First-principles data

Compound; Space group; Theory; N(E) within ~0.2 eV of E_F [states/eV per atom]
TaRu4Al3; Pmmm; DFT-LDA; 0.568